Crystal	Space group	Theory	Remark	Result
KBi₂F₇	No. 166	r2SCAN	-	net magnetic moment μ 0.0 μB per atom
Ag₂Si₄O₉	No. 1	r2SCAN	-	net magnetic moment μ 0.0 μB per atom
Sr₂NdNi₄	No. 166	r2SCAN	4f moments left out; the magnetic order is undecided	net magnetic moment μ 0.0 μB per atom
LiSbO3	R-3	r2SCAN	-	net magnetic moment μ 0.0 μB per atom
TlZn26S26F	P1	r2SCAN	-	volume 20 A^3/atom
Pt(111) surface under +2% strain at 400 °C and 100 Pa	-	PBE	-	minimum exchange energy with the second layer 0.00 eV; activation energy for OH + H 0.28 eV; log10 of the surface cleaning time in seconds -3.92
SnRu6Mo12Se24	P1	r2SCAN+rVV10	-	density 6.89 g/cm3; energy relative to the most stable decomposition products 46 meV atom⁻¹; cohesive energy per atom 4.80 eV atom⁻¹; density of states at the Fermi level 0.26 per eV per atom
ZrN/1.8 nm HfO₂/0.7 nm SiO₂ gate stack (cap plane: 1 Zr, O-plane vacancies: 3, contact-plane vacancies: 4)	-	drift-diffusion with the PBEsol barrier (HSE06 oxide band edges)	-	threshold voltage Vth -0.0785 V; channel carrier density ns 12.5 10¹²/cm²